Q: What does ωB97M-V/C-PCM//B3LYP-D4 give for the aqueous etch step in which acetic acid breaks the Si-O bond of the SiO2 model cluster Si(OSiH3)3-OH (associative pathway, 3 additional explicit waters, etchant concentration 1 mol/L) (remark: this method missed its lab check)?
A: The Gibbs energy of activation at 25 °C taken as the largest increase from the reactants or any preceding minimum is 66.1 kJ/mol and the log₁₀(k_TST/s⁻¹) per bond (25 °C, [etchant] = 1 M) is 1.2.

Q: What does DFT (r2SCAN) give for an O atom (bonded to 1 In, 1 Ga and 1 Zn; 2.80 Å from the defect) at an O vacancy holding two H (charge 0; as two H on metals; the missing O was bonded to 3 In and 1 Ga; nearest metals Ga at 1.7 Å, In at 2.1 Å, In at 2.3 Å, In at 2.6 Å and Zn at 3.4 Å) in amorphous InGaZnO4 (remark: not checked against measurements; a learned potential made the glass; with the core hole its sign may differ)?
A: The O 1s binding energy shift in the initial-state approximation, relative to the O mean in the pristine film is -0.22 eV and the change in the atom's initial-state O 1s binding energy on introducing the defect is 0.12 eV.

Q: What does transition-state theory on r2SCAN+rVV10 (no better than guessing on published processes) give for the initial uptake of bis(tert-butylimido)bis(dimethylamido)molybdenum after the inhibitor 3-hexyne (100 Pa; a layer with a one-molecule gap in each cell wherever it stays) on bare molybdenum(110) versus amorphous SiO2, OH coverage 4.1 nm⁻² (gas-phase precursor at a pressure of 10 Pa) (remark: this method missed its lab check on sticking probabilities; first steps on ideal surfaces, not a film's selectivity; one patch of a glass that a learned potential made; the slab has a lower form; this approach missed its lab check on selectivity; uptake on Mo(110) is rough; uptake on SiO2 may be too high)?
A: The log10 of the relative uptake rate on Mo(110) versus SiO2 at 150 °C is -31.5, the log10 of the relative uptake rate on Mo(110) versus SiO2 at 250 °C is -27.7 and the log10 of the relative uptake rate on Mo(110) versus SiO2 at 350 °C is -25.0.

Q: What does DFT (r2SCAN) give for dissolved Mo in titanium trialuminide [I4/mmm, tetragonal] (rich conditions defined by equilibrium with the elemental solids or by vacancy formation energies falling to zero, other intermetallic or compound phases disregarded) (remark: this method missed its lab check; this route is in doubt)?
A: The equilibrium activation energy for diffusion by the Al vacancy mechanism, relative to its most stable site (Ti-rich limit) is 3.25 eV and the Al-rich equilibrium activation enthalpy of diffusion via V_Al, with its most stable site as the zero of energy is 6.15 eV.